DFT results

Compound & Space group & Case & Method & Remark & Surface energy [J/m^2] \\
\hline
RbAgF2 & R-3m & (10-10) surface, 7.1 Å film & DFT-r2SCAN & doubtful: it includes the strain energy of another functional's geometry & 0.18 \\
In2PdSc & Cmcm & (001) facet, 3.6 Å thick film & MACE-MPA-0 (machine-learned potential) & - & 1.05 \\
Co3FePd2 & P-3m1 & (10-10) facet, 9.0 Å thick film & DFT-r2SCAN & - & 1.85 \\
ordered InSe0.5S0.5 & P2/m & (100) facet, 9.3 Å thick film & DFT-r2SCAN & doubtful: it includes the strain energy of another functional's geometry & 0.49 \\
C2Hf2NZr & P-3m1 & (10-10) facet, 11.3 Å thick film & DFT-r2SCAN & - & 3.96 \\
Mo2NbW & Immm & (100) facet, 6.3 Å thick film & r2SCAN+SOC & - & 3.61 \\
CSi4 & I41/amd & (110) facet, 9.9 Å thick film & DFT-r2SCAN & - & 1.28 \\
PdPt4Ru & P4/mmm & (110) facet, 5.8 Å thick film & DFT-PBEsol & - & 2.41 \\